formula	space group	case	theory	D(E) averaged from about 0.4 eV below to about 0.4 eV above EF [states/eV per atom]	energy relative to the unstrained structure [meV atom⁻¹]	mean in-plane normal stress in the tension-positive convention [GPa]
rhombohedral Ti₇C₃N₄	R3m	-0.75% biaxial strain in the (11-20) plane	DFT-r2SCAN	0.305	2.099	-4.693